Computed values

When a Vac_Ru^{0} center (site 1 of 2) in orthorhombic TiRu2IrO8 in No. 35 (24-atom cell, μi = μi(pure element)) is calculated with LDA, the formation enthalpy is 4.18 eV.
When a Vac_Li^{0} center in tetragonal lithium hydroxide in No. 129 (48-atom cell, μi = μi(pure element)) is calculated with PBE+D3(BJ), the formation enthalpy is 5.11 eV.
When a Vac_Si^{0} center (9-fold site) in trigonal HfReSi in No. 157 (27-atom cell, μi = μi(pure element)) is calculated with rSCAN (remark: doubtful: it includes the strain energy of another functional's geometry), the formation enthalpy is 4.37 eV.
We ran PBE on a Cu_i^{0} center in monoclinic NaLiTaNbO6 in No. 5 (30-atom cell, μi = μi(pure element)) and found that its formation enthalpy is 2.70 eV.
When a Vac_Mo^{0} center in orthorhombic WMoN2 in No. 25 (32-atom cell, μi = μi(pure element)) is calculated with LDA, the formation enthalpy is -0.92 eV.
We ran optB88-vdW on a Vac_P^{0} center (next to 4 Al) in rhombohedral GaAl3P3As in No. 160 (32-atom cell, μi = μi(pure element)) (remark: doubtful: it includes the strain energy of another functional's geometry) and found that its formation enthalpy is 3.74 eV.
When a Vac_Sn^{0} center (site 1 of 2) in monoclinic GeSn3O8 in No. 10 (48-atom cell, μi = μi(pure element)) is calculated with r2SCAN, the formation enthalpy is 13.17 eV.
When an O_i^{0} center in cubic HfIr3 in No. 221 (32-atom host supercell, Hf-rich regime) is calculated with MACE-MPA-0 (machine-learned potential), the formation enthalpy is 0.50 eV.
We ran PBE on an O_i^{0} center in wurtzite magnesium telluride in No. 186 (36-atom host supercell, Mg-rich regime) and found that its formation enthalpy is -1.32 eV.
When a W_Mo^{0} center (site 1 of 2) in hexagonal WMo3S6Se2 in No. 187 (36-atom cell, μi = μi(pure element)) is calculated with PBE+D3(BJ), the formation enthalpy is 0.16 eV.
We ran r2SCAN on a Vac_Ti^{0} center (site 2 of 4) in monoclinic Ti7NbN8 in No. 12 (32-atom cell, μi = μi(pure element)) (remark: doubtful: it includes the strain energy of another functional's geometry) and found that its formation enthalpy is 3.19 eV.
When a neutral In-on-Bi antisite in a sheet of BiInSe3 (35-atom cell, from the pure elements) is calculated with PBEsol, the formation enthalpy is -0.29 eV.